Formula & Case & Theory & Remark & ⁶⁹Ga isotropic hyperfine coupling [MHz] & Anisotropic part (A∥ − a$_{iso}$)/2 of the ⁶⁹Ga hyperfine interaction [MHz] \\
\hline
wurtzite GaN & scandium–zinc complex ($\mathrm{Sc_{Ga}}$–$\mathrm{Zn_{Ga}}$), charge 0, spin 1/2, about Cs symmetry, nucleus: Ga with 4 N at 1.93 to 1.96 Å, 1.95 Å from the atom with the most spin, mean of 2 alike & PBEsol on HSE06 geometries & the isotropic part lacks core polarization & -45.0 & 1.85 \\